Computed values

At the hybrid DFT (HSE06) level, Ti6PdPt (Pm-3) shows a formation energy per atom of -0.53 eV/atom.
At the DFT (PBEsol) level, Cu2CdSiSTeSe2 (Cm) shows a formation energy per atom of -0.34 eV/atom.
At the rVV10 level, Sr4AgAs (P2/m) shows a formation energy per atom of -0.49 eV/atom.
According to r2SCAN+D3(BJ), SrAcGaO4 (I4mm) has a formation energy per atom of -3.04 eV/atom.
According to SCAN, Pb3MgSnS5 (R3m) (remark: doubtful: it includes the strain energy of another functional's geometry) has a formation energy per atom of -0.75 eV/atom.
According to r2SCAN+rVV10, ScMnPb (P6_3/mmc) has a formation energy per atom of -0.28 eV/atom.
According to LAK, NbTiSi2 (Pmn21) (remark: doubtful: it includes the strain energy of another functional's geometry) has a formation energy per atom of -0.64 eV/atom.
According to LAK, InAl5As6 (C222) (remark: doubtful: it includes the strain energy of another functional's geometry) has a formation energy per atom of -0.55 eV/atom.
At the TM level, ordered Ga0.2Al0.8P (I-4) shows a formation energy per atom of -0.50 eV/atom.
According to MACE-MPA-0 (machine-learned potential), Nb6C2ON3 (Cm) (remark: doubtful: it relaxed to a cell whose proportions differ from the given one's by over 8%) has a formation energy per atom of -0.79 eV/atom.
At the DFT (PBEsol) level, Ca2AlGaSb2O10 (C2) shows a formation energy per atom of -2.29 eV/atom.
At the DFT (r2SCAN) level, MgZrPd2 (P4/mmm) (remark: doubtful: it includes the strain energy of another functional's geometry) shows a formation energy per atom of -0.67 eV/atom.